Computed values

DFT-r2SCAN predicts that Ir2Si3 in Pnma has a formation enthalpy of -0.64 eV atom⁻¹.
DFT-r2SCAN predicts that Sc5C2 in R-3m has a formation enthalpy of -0.49 eV atom⁻¹.
r2SCAN+rVV10 predicts that InNbRuS5 in P1 has a formation enthalpy of -0.83 eV atom⁻¹.
r2SCAN+rVV10 predicts that Ag5TiS4 in P-1 has a formation enthalpy of -0.47 eV atom⁻¹.
r2SCAN+rVV10 predicts that CoGaSb2 in P21 has a formation enthalpy of -0.05 eV atom⁻¹.
r2SCAN+rVV10 gives LaNbS3 in Pnma a formation enthalpy of -1.82 eV atom⁻¹.
r2SCAN+U gives CsMgCrF6 in Imma a formation enthalpy of -3.39 eV atom⁻¹.
DFT-r2SCAN predicts that NaMoRe2O6 in P-1 (NM calculation) has a formation enthalpy of -1.77 eV atom⁻¹.
DFT-r2SCAN predicts that Nb5N2 in P21 has a formation enthalpy of -0.86 eV atom⁻¹.
r2SCAN+rVV10 predicts that BiScSe3 in Pnma has a formation enthalpy of -1.15 eV atom⁻¹.
r2SCAN+rVV10 predicts that YMoSbO7 in P-3 has a formation enthalpy of -2.36 eV atom⁻¹.
r2SCAN+rVV10 predicts that MoP2S2 in P3m1 has a formation enthalpy of -0.57 eV atom⁻¹.
DFT-r2SCAN gives CaRuO3(O2) in C2/m a formation enthalpy of -1.45 eV atom⁻¹.
DFT-r2SCAN gives W4MnSi2 in Immm a formation enthalpy of -0.02 eV atom⁻¹.
DFT-r2SCAN predicts that Hf6WSb2 in P-62m has a formation enthalpy of -0.32 eV atom⁻¹.
r2SCAN+rVV10 gives BiIr2O7 in P21/c a formation enthalpy of -0.91 eV atom⁻¹.
DFT-r2SCAN predicts that Ti2FeRu in Fm-3m has a formation enthalpy of -0.51 eV atom⁻¹.
r2SCAN+rVV10 gives Cr2RuS5 in C2/c a formation enthalpy of -0.86 eV atom⁻¹.
DFT-r2SCAN predicts that NiPdP in P-62m has a formation enthalpy of -0.47 eV atom⁻¹.
DFT-HSE06 predicts that SrLa2Al2SiO9 in I4/mmm has a formation enthalpy of -3.27 eV atom⁻¹.
r2SCAN+rVV10 gives Ru3Se5F2 in Pca21 a formation enthalpy of -0.85 eV atom⁻¹.
r2SCAN+rVV10 gives Er(OH)Se in C2/m a formation enthalpy of -2.23 eV atom⁻¹.
r2SCAN+rVV10 gives Bi2MnHfS6 in P21/c a formation enthalpy of -0.97 eV atom⁻¹.
DFT-r2SCAN predicts that BaNb5O8 in P4/m has a formation enthalpy of -2.72 eV atom⁻¹.